Simulation summary

PBEsol run on Li2SnF6 in P-31m, no. 162 finished: formation energy from the elements = -2.77 eV atom⁻¹
PBEsol run on SbB3P3As in Cm, no. 8 finished: formation energy from the elements = 0.17 eV atom⁻¹
HSE06 run on Ag5GaAs in P4/mmm, no. 123 (remark: doubtful: it includes the strain energy of another functional's geometry) finished: formation energy from the elements = 0.06 eV atom⁻¹
r2SCAN run on ordered Mg0.5Zn0.5S0.75Te0.25 in R3m, no. 160 finished: formation energy from the elements = -1.08 eV atom⁻¹